At the PBE0-D3(BJ) level, the gas-phase reaction SnI2 → SnI + I shows a Sn-I distance to the leaving ligand in the reactant of 2.729 Å, a total Wiberg-Mayer bond order to the leaving ligand of 1.11, a relaxed force constant of the bond that breaks of 133 N/m, a Bader charge on the leaving ligand in the reactant of -0.46 e and an electronic dissociation energy to unrelaxed fragments of 304 kJ/mol.
At the PBE0-D3(BJ) level, the gas-phase reaction SnH2I2 → SnH2I + I shows a Sn-I distance to the leaving ligand in the reactant of 2.676 Å, a total Wiberg-Mayer bond order to the leaving ligand of 0.95, a relaxed force constant of the bond that breaks of 157 N/m, a Bader charge on the leaving ligand in the reactant of -0.40 e and an electronic dissociation energy to unrelaxed fragments of 293 kJ/mol.